Simulation summary

compound; symmetry; system; functional; remark; result
Sr₄Sb₂O; I4mm; -; MACE-MPA-0 (machine-learned potential); doubtful; "C44 22.06 GPa; Poisson's ratio (Voigt–Reuss–Hill average) 0.234; isotropic aggregate V_P 4.049 km s⁻¹; polycrystalline shear wave velocity 2.386 km s⁻¹; Debye temperature derived from elastic moduli 250.7 K"
Y₃CuSiS₇; P6₃; substitutional Te impurity at the S site (site 1 of 3), 1 out of 28; DFT (r2SCAN); -; "calculated widest DOS gap near the Fermi level E_F 2.083 eV; calculated E_gap (HOMO-LUMO) 2.083 eV"